Simulation summary

amorphous In-Ga oxide (In:Ga = 1:2), O atom (bonded to 3 In and 1 Ga at 2.02 to 2.32 Å), defect-free, quenched sample 5 / LAK on r2SCAN geometries (remark: such values missed their lab check; a learned potential made the glass; the sign means little, as η is near 1) / nuclear quadrupole coupling constant C_Q of ¹⁷O: 1.90 MHz
α-In2Se3-type AlInTe3 QL, atomic order Te-Al-Te-In-Te (bottom first), relaxed from a polar start, tetrahedral metal below and octahedral metal above / PBEsol with spin-orbit coupling (remark: not checked against measurements; another form is lower than the polar one) / calculated bandgap: 0.4 eV
free-standing rock-salt (Fm-3m) AlN(100) slab with 8 cation layers, (2×2) cell, 3 H2O(ads)/32 Å² on each side / r2SCAN+rVV10 (remark: not checked against measurements; it may have no barrier to the lower form; only metastable) / mean bond length in cation plane 1 from each surface, averaged over both sides: 1.975 Å / mean bond length in cation plane 2 from each surface, averaged over both sides: 2.005 Å / mean bond length in cation plane 3 from each surface, averaged over both sides: 2.016 Å / mean bond length in cation plane 4 from each surface, averaged over both sides: 2.015 Å
N on O's site with added H near the interface of amorphous Al2O3 on β-Ga2O3(-201), site 5.9 Å deep in the β-Ga2O3 layer from interface 1 / TASK (remark: one site in one model; shallow levels aren't counted; its depth differs with its charge) / ground-state charge q at the p-type limit (EF = VBM) of β-Ga2O3: 1 e / stable charge with the Fermi level at the CBM of β-Ga2O3: 0.00 e
amorphous Ga-Zn-O with Ga:Zn = 1:2, O atom (bonded to 1 Ga and 3 Zn; 2.60 Å from the defect) at an O vacancy holding one H (charge -1; as H on metal; the missing O was bonded to 4 Zn; nearest metals Zn at 1.8 Å, Zn at 1.8 Å, Zn at 2.0 Å, Zn at 2.2 Å and Ga at 3.1 Å) / HSE06 on r2SCAN geometries (remark: such values missed their lab check; a learned potential made the glass; it may ionize in a larger cell; metals trap two of the electrons, and in HSE06 such forms are almost never as stable as charge +1) / nuclear quadrupole coupling constant C_Q of ¹⁷O: 2.62 MHz
NH2/H-terminated GaN(10-10) (NH2 on every top Ga, H on every top N) with 6.1 NH2 nm⁻² exchanged for F, reaction NH2(surface) + HF(g) → F(surface) + NH3(g), 0.99 nm² slab cell / r2SCAN+rVV10 (remark: not checked against measurements) / mean reaction energy between zero coverage and this coverage: -0.73 eV / incremental reaction energy, averaged from 4.1 per nm² up to this coverage: -0.45 eV
hexagonal La2O3 in P-3m1, interstitial O, net spin 0 μB at charge 0 and 1 μB at charge -1, in a metastable form at charge -1 / DD-r2SCAN (remark: one charge is never the lowest (negative U); the host itself traps this carrier about as well) / ε(0/1-) − Ev: 5.48 eV / Ec − ε(0/1-): 0.56 eV
SiH4 adsorbed on Co/Si-terminated CoSi(100) precovered with 1.9 (Cp) per nm², 1.56 nm² cell / r2SCAN+rVV10//rev-vdW-DF2 (remark: the same calculation in rev-vdW-DF2 missed its lab check on clean surfaces; the slab's lower magnetic state isn't used) / chemisorption or physisorption energy (negative if bound): -1.34 eV
gas-phase dissociative ionization e⁻ + AsMe2(OiPr) → AsMe(OiPr)⁺ + CH3 + 2 e⁻ / ωB97M-V//ωB97X-D3(BJ) (remark: not checked against measurements) / thermochemical threshold Eth(0 K): 9.78 eV
C54-TiSi2(131), Si/Ti termination, with O in a subsurface interstitial site, cell axes ordered a < b < c, 1.4 O/nm², most stable subsurface site (2.15–4.3 Å) / BEEF-vdW on rescaled rev-vdW-DF2 geometries (remark: the same calculation in rev-vdW-DF2 missed its lab check on pure metals) / ΔE_abs of O vs. gas-phase H2O − H2 (negative = exothermic): 1.18 eV / energy relative to adsorbed O: 2.99 eV
diamond cubic Si in Fd-3m, no. 227, tin on a lattice site complexed with zinc on a lattice site (SnSi–ZnSi), lowest-energy configuration for each charge state / HSE06 (remark: the spin is unsure) / P_min (q = 0), lowest principal value of the elastic dipole tensor Pij (P > 0 for expansion): -2.6 eV / intermediate principal elastic dipole component, charge 0 (sign convention: positive = expansive): 13.3 eV / maximum eigenvalue of the elastic dipole tensor Pij for q = 0 (positive = expansive): 13.3 eV
amorphous In-Ga-O with In:Ga = 1:5, Ga atom (with a share of the trapped electrons; neighbours O at 1.86, 1.93 and 1.98 Å; nearest metal Ga at 2.44 Å; 1.39 Å from the defect) at an O vacancy with one H 3.0 Å away (charge -1; as H on metal; the missing O was bonded to 3 Ga; the metals nearest to the vacant site are Ga at 1.4 Å, Ga at 1.7 Å, Ga at 2.2 Å, Ga at 3.5 Å and Ga at 3.5 Å) / r2SCAN (remark: a learned potential made the glass; metals trap two of the electrons, and in HSE06 such forms are almost never as stable as charge +1; includes a lasting rearrangement of the glass) / increase in s-electron count within the atomic sphere relative to the same atom without the defect: 0.14
bare Ir(111), N atom (in C2H5N; bonded to 2 C, and to 2 Ir of the surface) of the adsorbed product of the step NMe2* → MeN=CH2* + H* (earlier: NMe2 is adsorbed alone), coverage 0.98 per nm² / RPBE ΔSCF on r2SCAN+rVV10 geometries (remark: not checked against measurements; the product may have lower forms) / core-level N 1s binding-energy shift (relative to N bonded to H and 2 C in gaseous HNMe2, after adding the adsorbate-free surface's work function): -0.90 eV
amorphous Ga-Zn oxide (Ga:Zn = 1:1), O atom (bonded to 2 Ga and 1 Zn; 2.87 Å from the defect) at an O vacancy (charge +2; the missing O was bonded to 2 Ga and 1 Zn; nearest metals Ga at 3.0 Å, Zn at 3.0 Å, Ga at 3.0 Å, Ga at 3.0 Å and Ga at 3.7 Å) / r2SCAN (remark: not checked against measurements; a learned potential made the glass; includes a lasting rearrangement of the glass; without the cell's charged background, about 0.2 eV higher per unit of positive charge; with the core hole its sign may differ) / O 1s binding energy shift without final-state effects, relative to the O average in the defect-free film: -0.20 eV / initial-state O 1s core-level shift (CLS) from the same atom's binding energy in the pristine structure: 0.07 eV
gaseous HfHCl2, name: dichlorohydridohafnium / binary-encounter-Bethe (BEB) theory on G0W0 levels//ωB97X-D3(BJ) (remark: not checked against measurements) / Maxwellian-averaged ionization rate coefficient at an electron temperature of 2 eV: 4.6e-16 m³/s / Maxwellian-averaged ionization rate coefficient at an electron temperature of 3 eV: 3.3e-15 m³/s / Maxwellian-averaged ionization rate coefficient at an electron temperature of 5 eV: 2e-14 m³/s / Maxwellian-averaged ionization rate coefficient at an electron temperature of 10 eV: 9.5e-14 m³/s
precursor complex in the gas-phase ligand metathesis of Nb(CH3O)5 with Zn(C2H5)2 giving Nb(C2H5)(CH3O)4 and Zn(C2H5)(CH3O), singlet spin state / ωB97X-D3(BJ) / zinc–oxygen distance for the bond that the reaction forms: 2.23 Å / Mayer bond index of the Zn-O bond that the reaction creates: 0.16
S vacancy near the h-BN/monolayer MoS2 interface, 1.5 Å from interface 1, on the MoS2 monolayer side / HSE06+D3(BJ) (remark: one site in one model; the defect moves or rebonds away from this site; includes a wider rearrangement of the stack; this method missed its lab check) / thermodynamic charge transition level ε(+1/0) relative to the valence band maximum of monolayer MoS2: 0.07 eV
3C-SiC, carbon vacancy (VC), total magnetic moment 1 μB for q = +1 and 0 μB for q = 0 / HISS (remark: a lower electronic state was found; such values missed their lab check) / emission linewidth at 0 K for hole capture by the 0 charge state: 0.46 eV
alpha-Al2O3 in R-3c, La on Al's site next to Mg on Al's site, charge 0, spin 1/2, about C1 symmetry, nucleus: O with 2 Al at 1.87 to 1.92 Å, 1 Mg at 2.00 Å, 1 O at 2.12 Å and 1 La at 2.18 Å, 2.12 Å from the atom with the most spin / DD-PBE0 on HSE06 geometries / isotropic ¹⁷O hyperfine constant A_iso: -83.4 MHz / ¹⁷O anisotropic HFCC A_aniso (A∥ = A_iso + 2A_aniso): -70.4 MHz / ¹⁷O quadrupolar coupling constant CQ: -6.86 MHz / atomic spin population (Voronoi partitioning): 0.412 electrons
ordered inverse spinel Zn2SnO4 in P4122, no. 91, iridium at the tin position (IrSn) / HSE06 / luminescence band width at 300 K for capture of an electron by the defect with charge +1: 0.57 eV
amorphous SiO2 surface model (OH coverage = 4.1 nm⁻²), band of the antisymmetric C-H stretch of CH3 bonded to C (4 modes per cell) at the reacting site after the step O-H* + SiMe3(NEt2) → O-SiMe2(NEt2)* + CH4, 1.5 nm² per periodic cell / rev-vdW-DF2 (remark: such values missed their lab check in r2SCAN+rVV10; one small patch, and a learned potential made the glass; the product may have lower forms) / ω_harm (intensity-weighted mean): 3016 1/cm
(001)-oriented anatase TiO2/ZrO2 superlattice, 5 cation planes alternating with 1, C2 cell under zero external stress / HSE06 on r2SCAN+rVV10 geometries (remark: not checked against measurements) / calculated bandgap: 3.6 eV
fluorinated monoclinic HfO2(-111) surface with 18.3 F atoms per nm², one impact of a neutral 50 eV Ar atom, θi = 0°, impact parameters 1.88 Å to F (1.8 Å above the top) and 1.18 Å to F (1.2 Å above the top), T = 0 K, depth zero at the host's topmost atom and positive inward / r2SCAN molecular dynamics (remark: one trajectory, not a mean) / instantaneous projectile kinetic energy (t = 0.8 fs): 50.01 eV / instantaneous projectile kinetic energy (t = 5 fs): 49.89 eV / instantaneous projectile kinetic energy (t = 9.2 fs): 48.78 eV / instantaneous projectile kinetic energy (t = 13.5 fs): 43.43 eV / instantaneous projectile kinetic energy (t = 18.3 fs): 32.43 eV / instantaneous projectile kinetic energy (t = 23.7 fs): 25.73 eV
amorphous Si2N2O with 1.7 NH2, 3.4 OH and 3.4 NH per nm², etch step (*N)(*O)2Si(NH2) + HF(g) + HF(g) → (*N)(*O)SiF(NH2) + *OH + HF(g) (HF breaking the Si-O back bond, with a second HF as the proton's relay), at the Si that starts bonded to O at 1.63, O at 1.64, N at 1.71 and N at 1.72 Å, whose 1.63 Å bond breaks, 1.18 nm² cell / HSE06-D3(BJ)//r2SCAN+rVV10 (remark: one patch of a glass that a learned potential made; one site of one small amorphous model; the surface is metastable, as it has a lower form) / calculated initial thin-slab band gap including surface states: 5.19 eV / E_HOMO (slab, before reaction, vs. vacuum): -6.25 eV / energy of the lowest unoccupied state of the initial slab, referenced to vacuum: -1.06 eV